DFT results

Within DFT (PBEsol), neutral v_{O} (site 1 of 2) in FeSb2O6 (P42/mnm, no. 136) (36-atom cell) is found to have a density of states within about 0.4 eV of the Fermi level of 0.251 states/eV per atom, a spin polarisation near the Fermi level of -68.96 %, a net spin moment of the cell of 17.15 μB and a largest spin moment on one atom of 3.624 μB. C_{N} (site 2 of 8) in Hf2ZrTi5N8 (R3m, no. 160) (12.5% C) was studied in HISS, where its density of states within about 0.4 eV of the Fermi level equals 0.273 states/eV per atom. Within hybrid DFT (HSE06), Y4AuGaO (P21/m, no. 11) is found to have a density of states within about 0.4 eV of the Fermi level of 0.220 states/eV per atom. Neutral Ru_{Sc} (next to 4 Pt and 4 Ru) in Sc3Ru2Pt (P-3m1, no. 164) (36-atom cell) was studied in DFT (r2SCAN), where its density of states within about 0.4 eV of the Fermi level equals 0.436 states/eV per atom. CrCo8 (I4/mmm) was studied in DFT (r2SCAN) (remark: doubtful: the run may have ended in a false, metastable or unconverged electronic or spin state), where its density of states within about 0.4 eV of the Fermi level equals 0.954 states/eV per atom. Within MS-PBEl, Ta_{Hf} in HfNiAuAl (P-3m1, no. 164) (1 in 8) is found to have a density of states within about 0.4 eV of the Fermi level of 0.445 states/eV per atom. CrMoFe (Cmmm) was studied in DFT (PBEsol), where its density of states within about 0.4 eV of the Fermi level equals 0.827 states/eV per atom, its spin polarisation near the Fermi level equals 3.97 % and its largest spin moment on one atom equals 2.293 μB. Within DFT (PBEsol), a neutral Zn vacancy (14-fold site) in Cu4Zn8Sn (C2/m) (26-atom cell) is found to have a density of states within about 0.4 eV of the Fermi level of 0.290 states/eV per atom. Cd_{Al} in CaCu2AlS4 (I-42m, no. 121) (1 in 4) was studied in r²SCAN+D3(BJ)-ATM, where its density of states within about 0.4 eV of the Fermi level equals 0.331 states/eV per atom. S_{O} (site 1 of 4) in YIrO4 (P21/c, no. 14) (1 in 32) was studied in DFT (PBEsol), where its density of states within about 0.4 eV of the Fermi level equals 0.603 states/eV per atom. A neutral Pt-on-Si antisite (site 1 of 3) in Y2PtNi3Si4 (P-4m2) (30-atom cell) was studied in DFT (PBEsol), where its density of states within about 0.4 eV of the Fermi level equals 0.551 states/eV per atom. NiGa3 (P42/mnm, no. 136) was studied in SCAN+rVV10, where its density of states within about 0.4 eV of the Fermi level equals 0.406 states/eV per atom.